{"compound": "beta-gallium oxide", "space_group": "C2/m", "system": "vacancy on the Ga sublattice neighboring a F atom occupying an O lattice site", "method": "DFT-HSE06", "remark": "the host may rearrange around v_Ga(-2); v_Ga can rearrange into a lower defect", "binding energy of the complex (F_{O}⁺¹ + V_{Ga}⁻² ⇌ (F_{O}–V_{Ga})⁻¹, positive means attraction) [eV]": 2.07}
{"compound": "alpha-Al2O3", "space_group": "R-3c", "system": "Y on Al's site next to interstitial O", "method": "DFT-HSE06", "remark": "Y_Al–O_i(-2) is lower with its parts further apart", "binding energy of the complex (E_F at the CBM, positive means attraction) [eV]": 0.87}
{"compound": "monoclinic HfO2", "space_group": "P21/c", "system": "Si on Hf's site next to Y on Hf's site", "method": "PBE0", "remark": "some electrons of Si_Hf–Y_Hf(-3) may be the host's own; some electrons of Si_Hf(-2) may be the host's own", "binding energy of the complex (Si_{Hf}⁻² + Y_{Hf}⁻¹ ⇌ (Si_{Hf}–Y_{Hf})⁻³, positive means attraction) [eV]": -0.15}
{"compound": "HZO", "space_group": "Pc", "system": "Si atom occupying a Hf lattice site neighboring a La atom occupying a Hf lattice site, an ordered alloy", "method": "PBE0", "remark": "La_Hf–Si_Hf(-1) can rearrange into a lower defect", "binding energy of the complex (La_{Hf}⁻¹ + Si_{Hf}⁰ ⇌ (La_{Hf}–Si_{Hf})⁻¹, positive means attraction) [eV]": 0.60}
{"compound": "IGZO", "space_group": "P2/m", "system": "Sn atom occupying a Ga lattice site neighboring a N atom occupying an O lattice site, an ordered alloy", "method": "DFT-r2SCAN", "remark": "the host may rearrange around N_O–Sn_Ga(+3); the host may rearrange around N_O(+2)", "binding energy of the complex (N_{O}⁺² + Sn_{Ga}⁺¹ ⇌ (N_{O}–Sn_{Ga})⁺³, positive means attraction) [eV]": -0.77}
{"compound": "beta-Si3N4", "space_group": "P63/m", "system": "Hf on Si's site next to O on N's site", "method": "DFT-HSE06", "remark": "some electrons of Hf_Si(-2) may be the host's own; the host may rearrange around O_N(-1)", "binding energy of the complex (Hf_{Si}⁻² + O_{N}⁻¹ ⇌ (Hf_{Si}–O_{N})⁻³, positive means attraction) [eV]": 1.94}
{"compound": "hexagonal gallium nitride", "system": "Zn atom occupying a Ga lattice site neighboring a Si atom occupying a Ga lattice site", "method": "DFT-r2SCAN", "binding energy of the complex (Si_{Ga}⁺¹ + Zn_{Ga}⁻¹ ⇌ (Si_{Ga}–Zn_{Ga})⁰, positive means attraction) [eV]": 0.55}
{"compound": "4H-silicon carbide", "system": "F at an interstitial site neighboring a C antisite on the Si site", "method": "DFT-HSE06", "remark": "the host may rearrange around C_Si–F_i(+1); C_Si–F_i can rearrange into a lower defect", "binding energy of the complex (E_F at the VBM, positive means attraction) [eV]": 1.20, "binding energy of the complex (E_F at midgap, positive means attraction) [eV]": -0.06}
{"compound": "cubic Y2O3", "space_group": "Ia-3", "system": "vacancy of Y next to interstitial H", "method": "PBE0", "remark": "the host may rearrange around v_Y–H_i(+1)", "binding energy of the complex (V_{Y}⁰ + Hᵢ⁺¹ ⇌ (V_{Y}–Hᵢ)⁺¹, positive means attraction) [eV]": 1.17}
{"compound": "m-zirconia", "system": "F at an interstitial site neighboring a Sr atom occupying a Zr lattice site", "method": "PBE0", "remark": "Sr_Zr–F_i(0) can rearrange into a lower defect; the host may rearrange around Sr_Zr–F_i(0); Sr_Zr–F_i can rearrange into a lower defect; the host may rearrange around Sr_Zr(0); the host may rearrange around F_i(0); F_i can rearrange into a lower defect", "binding energy of the complex (Sr_{Zr}⁰ + Fᵢ⁰ ⇌ (Sr_{Zr}–Fᵢ)⁰, positive means attraction) [eV]": 1.67}
{"compound": "α-quartz germanium dioxide", "system": "Y atom occupying a Ge lattice site neighboring a Si atom occupying a Ge lattice site", "method": "DFT-HSE06", "remark": "Si_Ge–Y_Ge can rearrange into a lower defect; the host may rearrange around Si_Ge–Y_Ge(+2); Y_Ge can rearrange into a lower defect; the host may rearrange around Y_Ge(+2); a lower state of Y_Ge(+2) may be missing", "binding energy of the complex (Si_{Ge}⁰ + Y_{Ge}⁺² ⇌ (Si_{Ge}–Y_{Ge})⁺², positive means attraction) [eV]": 0.06}
{"compound": "alpha-quartz SiO2", "space_group": "P3221", "system": "vacancy of Si next to interstitial H", "method": "DFT-r2SCAN", "remark": "v_Si(-3) may not be converged", "binding energy of the complex (V_{Si}⁻³ + Hᵢ⁺¹ ⇌ (V_{Si}–Hᵢ)⁻², positive means attraction) [eV]": 5.47}